1. amorphous In-Ga-O with In:Ga = 3:1, O atom (neighbours Ga at 1.78 Å (which has 4 O), In at 2.15 Å (6 O), In at 2.15 Å (5 O); 3.81 Å from the defect) at interstitial H (charge -1; as H on metal; nearest metals In at 1.8 Å, In at 1.9 Å, Ga at 3.1 Å, In at 3.2 Å and In at 3.4 Å): HSE06 on r2SCAN geometries (remark: such values missed their lab check; a learned potential made the glass; usually not the lowest form at this charge; includes a lasting rearrangement of the glass) C_Q(¹⁷O) 4.52 MHz, quadrupolar asymmetry 0.67
2. amorphous InGaZnO₄ cooled from the melt at 270 K/ps, O atom (bonded to 2 In, 1 Ga and 1 Zn; 3.92 Å from the defect) at interstitial H (charge +1; as a hydroxyl; nearest metals Zn at 2.4 Å, Zn at 2.5 Å, Ga at 2.6 Å, In at 2.8 Å and Zn at 2.8 Å): HSE06 on r2SCAN geometries (remark: such values missed their lab check; a learned potential made the glass; includes a lasting rearrangement of the glass) C_Q(¹⁷O) 3.24 MHz
3. amorphous Ga-Zn-O with Ga:Zn = 1:2, O atom (bonded to 4 Zn at 1.93 to 2.13 Å), melt-quench model no. 1, without defects: HSE06 on r2SCAN geometries (remark: such values missed their lab check; a learned potential made the glass) C_Q(¹⁷O) -2.31 MHz
4. amorphous multicomponent oxide with In, Ga and Zn cations in a mole ratio of 1:3:6, O atom (neighbours Zn at 1.97 Å (which has 4 O), Zn at 2.00 Å (4 O), In at 2.03 Å (5 O); 2.81 Å from the defect) at an O vacancy (charge 0; the missing O was bonded to 1 In, 2 Ga and 1 Zn; nearest metals Ga at 1.6 Å, Ga at 1.7 Å, Zn at 1.8 Å, In at 2.8 Å and Ga at 3.2 Å): r²SCAN (remark: such values missed their lab check; a learned potential made the glass) C_Q(¹⁷O) 5.40 MHz, quadrupolar asymmetry 0.28
5. amorphous multicomponent oxide with In, Ga and Zn cations in a mole ratio of 3:1:1, O atom (bonded to 3 In and 1 Ga; to 2 In and 1 Ga without the defect; 2.88 Å from the defect) at interstitial H (charge -1; as a hydroxyl; nearest metals In at 2.7 Å, In at 2.7 Å, In at 2.9 Å, In at 3.0 Å and Ga at 3.0 Å): HSE06 on r2SCAN geometries (remark: such values missed their lab check; a learned potential made the glass; metals trap two of the electrons, and in HSE06 such forms are almost never as stable as charge +1) C_Q(¹⁷O) 2.64 MHz
6. amorphous multicomponent oxide with In, Ga and Zn cations in a mole ratio of 4:1:1, O atom (bonded to 3 In and 1 Zn; 2.82 Å from the defect) at an O vacancy holding one H (charge -1; as H on metal; the missing O was bonded to 3 In and 1 Ga; nearest metals In at 2.2 Å, In at 2.2 Å, Ga at 2.6 Å, In at 2.9 Å and In at 3.0 Å): r²SCAN (remark: such values missed their lab check; a learned potential made the glass; metals trap two of the electrons, and in HSE06 such forms are almost never as stable as charge +1; includes a lasting rearrangement of the glass) C_Q(¹⁷O) -2.58 MHz, quadrupolar asymmetry 0.82
7. amorphous multicomponent oxide with In, Ga and Zn cations in a mole ratio of 5:1:3, O atom (bonded to 2 In and 2 Zn; 3.30 Å from the defect) at an O vacancy holding one H (charge +1; as H on metal; the missing O was bonded to 2 In, 1 Ga and 1 Zn; nearest metals Ga at 2.0 Å, In at 2.3 Å, In at 2.5 Å, Zn at 2.5 Å and In at 3.4 Å): HSE06 on r2SCAN geometries (remark: such values missed their lab check; a learned potential made the glass) C_Q(¹⁷O) 4.01 MHz
8. amorphous multicomponent oxide with In, Ga and Zn cations in a mole ratio of 10:1:1, O atom (bonded to 3 In and 1 Zn; 3.95 Å from the defect) at an O vacancy (charge 0; the missing O was bonded to 2 In and 1 Zn; nearest metals In at 1.7 Å, In at 1.9 Å, Zn at 2.1 Å, In at 3.4 Å and In at 3.5 Å): r²SCAN (remark: such values missed their lab check; a learned potential made the glass; it may ionize in a larger cell) C_Q(¹⁷O) -1.55 MHz, quadrupolar asymmetry 0.77